crystal & space group & system & method & remark & result & lab value \\
\hline
CuC2N3 & Cmcm & - & DD-r²SCANH with spin-orbit coupling & - & calculated band gap 4.13 eV & - \\
CuS2 & Pa-3 & (201) surface & r²SCAN & - & surface energy 0.44 J/m2 & - \\
CsCl-type ruthenium monosilicide & Pm$\bar{3}$m, #221 & - & r²SCAN & - & energy of formation -0.64 eV/atom & RuSi (phase not stated): formation enthalpy = -67 kJ/mol, or -0.347 eV/atom (298 K) \\
TiGeF$_{6}$ & P1, #1 & - & r²SCAN & - & net moment 0.00 μB/atom & - \\
(1$\bar{1}$1) Si$_{3}$O$_{11}$P$_{2}$ surface & P1, #1 & - & r²SCAN+rVV10 & may be polar & surface energy 1.62 J/m2 & - \\
Ta$_{4}$Ni$_{5}$Ba$_{10}$O$_{30}$ & R$\bar{3}$m, #166 & - & r²SCAN+U & - & energy of formation -2.61 eV/atom & - \\
InRbO$_{2}$ & R$\bar{3}$m, #166 & - & HSE06 & - & calculated band gap 3.63 eV & - \\
(116) CuLaSb$_{2}$ surface & I4/mmm, #139 & - & r²SCAN & - & work function 3.60 eV & - \\
ZnIn2Te4 & I-4 & - & r²SCAN+rVV10 & - & volume 33.4 Å³/atom & - \\
TaNb2C2 & R-3m & (01-15) surface & r²SCAN & on (01−15), with the saddle 0.50 eV below the gas & barrier to splitting gaseous H2O in r2SCAN 0.00 eV & - \\
Al$_{2}$GeSe$_{4}$ & R$\bar{3}$m, #166 & - & r²SCAN+rVV10 & - & calculated least direct gap 1.84 eV & - \\
indium phosphide (InP) & Pa$\bar{3}$, #205 & - & PBEsol & - & shear modulus 34 GPa; Young's modulus 87 GPa & InP (F-43m): shear modulus = 33 GPa, Young's modulus = 89 GPa \\